DFT results

formula	symmetry	system	functional	remark	result
CuLaMg(10-10) slab	P-62m	6.6 Å thick	EV93	-	density of electronic states g(E) within roughly 0.2 eV on either side of the Fermi level 0.877 states/eV per atom
Na3KOBr2	Immm	-	HSE06@PBE	-	theoretical E_gap 2.91 eV
Ta2Mo3	I4/mmm	-	DFT (r2SCAN)	-	lattice parameter along the a axis 3.198 Å; cell parameter along the c axis 16.08 Å
Al2Y6C	-	(111)-cut slab, film thickness ~11 Å, plane indexed on the ordered lattice	DFT (PBEsol)	-	lattice parameter along the a axis 6.781 Å; average nearest-neighbor distance ⟨dNN⟩ 2.575 Å; z_max − z_min of the atomic positions 8.404 Å
Ga3Cu2La	P6/mmm	neutral Cu self-interstitial (Cu_i), 36-atom supercell, referenced to the pure elements	hybrid DFT (HSE06)	doubtful: it includes the strain energy of another functional's geometry	E_f 2.24 eV
Zn2Ni4La	I4/mmm	-	DFT (PBEsol)	-	cell volume per atom 13.8 Å³ per atom
GaAlCuLiSe4	I-4	-	PBEsol+D3	-	polycrystalline longitudinal elastic wave velocity vl 4.348 km s⁻¹; vt (polycrystal) 2.162 km s⁻¹; Debye temperature ΘD from the average sound velocity 259.2 K
Y8PtP3Te4	R-3m	Cl substituting for Te (site 1 of 2), 25% Cl	DFT (PBEsol)	-	density of electronic states g(E) within roughly 0.4 eV on either side of the Fermi level 0.530 states/eV per atom
PdPt2Ti2	P4/mbm	substitutional Ni on the Pt site (Ni_Pt), 1/12 substitution	DFT (r2SCAN)	-	lattice parameter along the a axis 7.273 Å; cell parameter along the c axis 2.989 Å; mean dopant-site bond length (CN = 11) 2.659 Å; per-atom volume change ΔV/V0 -1.145 %
FePt3	I4/mmm	(100) surface, 3.9 Å film	N12	-	magnetic moment 1.07 μB per atom
GaTi2N MAX phase(10-10) slab	-	5.2 Å thick	DFT (r2SCAN)	-	γ_surf 2.35 J m⁻²
CoAs2O6	P-31m	(11-20) surface, 9.6 Å film	DFT (r2SCAN)	not the ground state	highest spin moment of any atom 2.670 Bohr magnetons